monoclinic hafnium(IV) oxide (P21/c), interstitial ruthenium atom, net spin moment: 1 μB for charge -1, 0 μB for charge -2; r²SCAN (remark: one charge is never the lowest (negative U); such energies were too low in their lab check); optical ionization energy (vertical) for electron detrapping from charge -2 1.66 eV